orthorhombic Ag₂PbGeO₄ (space group Ama2) / r2SCAN / density 7.710 g cm⁻³ / average nearest-neighbor distance ⟨d_NN⟩ 1.974 Å / lattice parameter along the a axis 8.979 Å / length of lattice vector b 9.273 Å / lattice constant c 5.790 Å / mean distance between the O site and its first-shell neighbors 2.086 Å
K6ZnTe4 (space group P63mc) / r2SCAN / density 3.121 g cm⁻³ / average nearest-neighbor distance ⟨d_NN⟩ 3.150 Å / lattice parameter along the a axis 10.91 Å / lattice constant c 8.362 Å / mean distance between the Te site and its first-shell neighbors 2.729 Å